Simulation summary

We ran rVV10 on Ge3S5Se (Cm) (+3% biaxial strain in the (001) plane, other dimensions held) and found that its energy relative to the unstrained cell is 10.95 meV/atom and its mean in-plane stress, positive in tension is 2.547 GPa.

We ran DFT-r2SCAN on GaAlAsSb (Pmm2) (-1.5% biaxial strain in the (001) plane) and found that its energy relative to the unstrained cell is 3.851 meV/atom and its mean in-plane stress, positive in tension is -1.627 GPa.

We ran DFT-r2SCAN on tetragonal magnesium oxide MgO (P4_2/mnm) (-1.5% [110] uniaxial strain) and found that its energy relative to the unstrained cell is 1.418 meV/atom and its uniaxial stress, positive in tension is -2.126 GPa.

We ran DFT-r2SCAN on monoclinic Al2SSe2 (Cc) (biaxial ε∥ = +2%, (010) plane) and found that its energy relative to the unstrained cell is 4.408 meV/atom and its mean in-plane stress, positive in tension is 1.414 GPa.